Simulation summary

| compound | space group | case | theory | remark | lowest resonant phonon-scattering frequency, sharp or broad, from the scattering phase shifts [THz] |
|---|---|---|---|---|---|
| magnesium oxide | - | germanium dopant on a magnesium site, electrically neutral | PBEsol (partly with r2SCAN force constants) + T-matrix | not checked against measurements | 4.7 |
| 4H-silicon carbide | - | iron dopant on a carbon site, 4H, Fe_C(k), q = 0, relaxed to an off-site Fe_i–V_C-like geometry | r2SCAN + T-matrix | not checked against measurements | 4.2 |
| indium phosphide | - | platinum dopant on an indium site, in the q = -1 charge state | HSE06 (partly with r2SCAN force constants) + T-matrix | not checked against measurements; the defect's scattering is probably a little low; a charged defect's resonance can depend on the cell's size; rough, as its electronic state depends on the k-points; the force constants are rough | 1.3 |
| ZnInGaO4 | R3m | Er on Zn's site, ordered model, charge +1 | r2SCAN + T-matrix | not checked against measurements; the defect's scattering is probably a little low; a charged defect's resonance can depend on the cell's size; the real, disordered material conducts heat much less well | 2.4 |
| gallium nitride | - | boron interstitial, in the q = +1 charge state | HSE06 (partly with r2SCAN force constants) + T-matrix | not checked against measurements; the defect's scattering is probably a little low; a charged defect's resonance can depend on the cell's size | 4.1 |
| β-gallium oxide | C2/m, No. 12 | barium dopant on a gallium site, Ga tetrahedral site, q = -1 | PBEsol (partly with r2SCAN force constants) + T-matrix | not checked against measurements; the defect's scattering is probably a little low; a charged defect's resonance can depend on the cell's size | 1.7 |
| cubic boron nitride | - | fluorine dopant on a nitrogen site, electrically neutral | r2SCAN + T-matrix | not checked against measurements; rough, as a distortion around the defect is nearly unstable | 5.0 |
| bixbyite indium oxide | - | chromium dopant on an indium site, C2 In site, q = 0, 3 unpaired spins | HSE06 (partly with r2SCAN force constants) + T-matrix | not checked against measurements; leaves out scattering by the defect's spin or reorientation | 4.7 |
| indium nitride | - | carbon dopant on an indium site, defect charge +1, C relaxes away from the ideal site | HSE06 (partly with r2SCAN force constants) + T-matrix | not checked against measurements; the defect's scattering is probably a little low; a charged defect's resonance can depend on the cell's size; from a small supercell, whose images affect the defect strongly; rough, as an atom is too loosely held to be harmonic | 0.94 |